Calculated properties

rhombohedral ordered In0.2Ga0.8P0.2As0.8 in R3m, under biaxial strain of -0.75% in the (0001) plane
functional: r2SCAN+D4
calculated smallest direct gap: 0.634 eV

trigonal Sr2SCl2 in P-3m1
functional: PET-OMat-S+D3(BJ) (machine-learned potential)
lowest optical phonon at the zone centre (negative if imaginary): 76.71 cm⁻¹

tetragonal GaAu2Ti3 in P4/mmm
functional: optB88-vdW
volume: 16.5 Å³/atom

rhombohedral GaMg3La4 in R-3m, P = 1 GPa
functional: WC
density of states within about 0.2 eV of the Fermi level: 1.048 states/eV per atom

tetragonal ordered Hg0.2Mg0.8S in I-4m2
functional: DFT (r2SCAN)
volume: 23.3 Å³/atom

rhombohedral Sn2Pd3Ca2 in R3m
functional: DFT (PBEsol)
elastic constant C33: 102.5 GPa
elastic constant C44: 34.17 GPa
Poisson's ratio (Hill average): 0.332
longitudinal speed of sound in a polycrystal: 4.019 km/s
transverse speed of sound in a polycrystal: 2.016 km/s
elastic Debye temperature: 244.9 K

monoclinic Zn2HgCd3Te6 in Cm, under biaxial strain of +1% in the (100) plane
functional: Stillinger-Weber (force field)
volume: 32.2 Å³/atom

tetragonal AlInMgTe4 in I-4, +2% [100] uniaxial strain, lateral dimensions fixed
functional: hybrid DFT (HSE06)
calculated smallest direct gap: 2.381 eV